Computed values

| formula | theory | remark | log10 of the desorption rate constant in s⁻¹ (200 °C) | log10 of the desorption rate constant in s⁻¹ (300 °C) | log10 of the desorption rate constant in s⁻¹ (400 °C) |
|---|---|---|---|---|---|
| SiH3N(CH3)2 adsorbed on Si-terminated C54-TiSi2(111) | detailed balance with unit sticking on optB88-vdW//rev-vdW-DF2 | the same calculation in rev-vdW-DF2 missed its lab check on binding energies; some starts fell apart, so it may be short-lived | 8.4 | 10.1 | 11.2 |
| SiH3N(C(CH3)(NCH(CH3)2))(CH(CH3)2) adsorbed on Ni/Si-terminated NiSi(111) | detailed balance with unit sticking on rev-vdW-DF2 | this method missed its lab check on binding energies | 6.0 | 8.4 | 10.0 |
| cyclic fragment cyclo[C(CH3)(SiCl3)CHCHCHCH] on the Si-terminated PtSi(011) slab (cell axes b < a < c) | detailed balance with unit sticking on r2SCAN+rVV10//rev-vdW-DF2 | the same calculation in rev-vdW-DF2 missed its lab check on binding energies | -3.6 | 0.4 | 3.2 |
| SiBr(CH3)3 on the (110) surface of molybdenum | detailed balance with unit sticking on r2SCAN+rVV10//rev-vdW-DF2 | the same calculation in rev-vdW-DF2 missed its lab check on binding energies | 6.6 | 8.2 | 9.2 |
| cyclo-C(CHCH3)CHCHCHCH adsorption structure on Ru(10-11) | detailed balance with unit sticking on optB88-vdW//rev-vdW-DF2 | the same calculation in rev-vdW-DF2 missed its lab check on binding energies | -20.7 | -13.8 | -8.9 |
| cyclo[CH(SiCl3)CHCHCHCH] adsorbed on Sc/Si-terminated ScSi(010) (axes c < a < b) | detailed balance with unit sticking on optB88-vdW//rev-vdW-DF2 | the same calculation in rev-vdW-DF2 missed its lab check on binding energies; some starts fell apart, so it may be short-lived | -3.7 | 0.0 | 2.6 |
| SiF4 on the Ru/Si-terminated CsCl-type RuSi(110) surface | detailed balance with unit sticking on optB88-vdW//rev-vdW-DF2 | the same calculation in rev-vdW-DF2 missed its lab check on binding energies | 12.3 | 12.7 | 12.8 |
| NO/Mo3Si(110) (Si-terminated) | detailed balance with unit sticking on rev-vdW-DF2 | this method missed its lab check on binding energies | -8.1 | -3.9 | -1.0 |
| AlF3/Al3Ti(110) (Al-terminated) | detailed balance with unit sticking on rev-vdW-DF2 | this method missed its lab check on binding energies | -5.5 | -1.7 | 1.0 |
| SiHBr3 on the (110) surface of tungsten | detailed balance with unit sticking on rev-vdW-DF2 | this method missed its lab check on binding energies; some starts fell apart, so it may be short-lived | 7.3 | 8.8 | 9.9 |
| Ni(EtCp)2 adsorbed on Ni(111) | detailed balance with unit sticking on r2SCAN+rVV10//rev-vdW-DF2 | the same calculation in rev-vdW-DF2 missed its lab check on binding energies | -1.3 | 2.2 | 4.7 |
| Al(C2H5)2Cl adsorbed on Al-terminated γ-TiAl(110) | detailed balance with unit sticking on r2SCAN+rVV10//rev-vdW-DF2 | the same calculation in rev-vdW-DF2 missed its lab check on binding energies; some starts fell apart, so it may be short-lived; the slab's lower magnetic state isn't used | 1.2 | 4.1 | 6.2 |